compound, space group, case, functional, remark, result
cubic perovskite calcium tin oxide, Pm-3m, -, WC, doubtful, hole effective mass (harmonic mean over directions) 1.028 m_0
CuCo4AlSe8, F-43m, -0.5% uniaxial strain along [111], PBEsol, doubtful: the gap is so narrow that the bands may be inverted, hole effective mass (harmonic mean over directions) 2.579 m_0
tetragonal strontium tin oxide, I4/mcm, "+2.25% uniaxial strain along [001], other dimensions held", PBEsol, doubtful, hole effective mass (harmonic mean over directions) 1.588 m_0
Sr2ScNbO6, Pmm2, on the lattice of Ba2ScNbO6, PBE, -, hole effective mass (harmonic mean over directions) 1.599 m_0
W3MoSe8, Imm2, -2.25% biaxial strain in the (010) plane, TPSS, doubtful, hole effective mass (harmonic mean over directions) 1.033 m_0
Cd3SeTe2, I-4m2, -1.2% uniaxial strain along [100], PBE, -, hole effective mass (harmonic mean over directions) 0.115 m_0; strain energy Es 0.611 meV per atom; uniaxial stress (tension positive) -0.477 GPa
B3Al2As5, C2, -, r2SCAN, -, hole effective mass (harmonic mean over directions) 0.238 m_0
NaLiS2, P3m1, -0.75% biaxial strain in the (0001) plane, WC, -, hole effective mass (harmonic mean over directions) 1.384 m_0